With DFT (PBEsol), we obtain for a thin film exposing the (010) face of CoCuSi2 (~11 Å thick, indexed on the ordered crystal's axes) a work function of 4.1 eV. Calculations on a neutral Al-on-Pt antisite in Pt2Al3 (space group P-3m1) (30-atom cell, Al-rich) with AM05 (remark: doubtful: it includes the strain energy of another functional's geometry) yield a formation energy of 0.4 eV. Calculations on Bi substituting for Te (Bi_Te) (site 1 of 2) in monoclinic ordered MgS0.5Te0.5 (space group Cm) (12.5% Bi-doped) with HSE03 (remark: doubtful) yield a net spin moment of the cell of 0.021 μB and a largest spin moment on one atom of 0.002 μB. Calculations on the (0001) surface of Ti (space group P6/mmm) (14.9 Å film) with DFT (LDA) yield a density of states within about 0.2 eV of the Fermi level of 1.026 states/eV per atom. Calculations on a (111) film of Co (about 8 Å thick, with Rh for the outermost Co) with DFT (PBE) yield a mean distance to the nearest neighbour of 2.496 Å, a height between the outermost atoms of 6.343 Å and a distance from a replaced site to the nearest atom of the rest of the film of 2.590 Å. Calculations on PdCuSi3Ge (space group R3m) with DFT (PBE) (remark: doubtful: the cell and its end members may not have kept one structure) yield an energy of mixing from PdCuSi4 and PdCuGe4 in the R-3m structure of 18.51 meV/atom. With r²SCAN+rVV10, we obtain for the (111) face of alpha-Cr (t_film = 6.5 Å) a density of states within about 0.2 eV of the Fermi level of 1.274 states/eV per atom. With PET-OMat-S (machine-learned potential), we obtain for Ti substituting for Sc (Ti_Sc) in hexagonal ScHf3 (space group P63/mmc) (1 of 6 replaced) a substitution energy of 0.2 eV.